Calculated properties

When the reaction 1/2 I2(g) → I(surface) on Si(111) slab with I surface coverage of 11.7 atoms per square nanometre, built from the bare (2×2) surface with adatoms and rest atoms (lateral cell area of 1.53 nm²) is calculated with HSE06//r²SCAN+rVV10 (remark: r2SCAN+rVV10 missed its lab check on metals; a rebuilt layer, which a real surface needn't reach), the mean reaction energy between zero coverage and this coverage is -0.90 eV and the mean energy of reaction for raising the coverage from 10.4 per nm² to this value is 0.27 eV.